Rb₂KGaSb₂ (Ibam) by hybrid DFT (HSE06) -> calculated band gap 1.3 eV
ZrZn₃ (P6₃/mmc) by DFT (r2SCAN) -> calculated band gap 0.0 eV
UP₂O₇ (Pna2₁) by r2SCAN+U -> calculated band gap 1.8 eV
Eu2O(OH)2 (P-3m1) by hybrid DFT (HSE06) -> calculated band gap 1.3 eV
YAcPuO₆ (P3̄1c) by r2SCAN+U -> calculated band gap 1.3 eV
Tl₃YSn₂Se₆ (C2/m) by hybrid DFT (HSE06) -> calculated band gap 0.0 eV
K4Ce3DyS8 (R-3m) by hybrid DFT (HSE06) (remark: 4f levels left out) -> calculated band gap 2.9 eV
Zn₃Co₃(AsO₄)₄ (P2₁/c) by hybrid DFT (HSE06) -> calculated band gap 3.7 eV
zinc diphosphate (C2) by hybrid DFT (HSE06) -> calculated band gap 6.0 eV
EuY₂TaO₇ (Cmcm) by hybrid DFT (HSE06) -> calculated band gap 3.1 eV
Ag3Sb4F24 (I-43d) by hybrid DFT (HSE06) -> calculated band gap 0.0 eV
LiTlNpI6 (P-31c) by r2SCAN+U -> calculated band gap 1.1 eV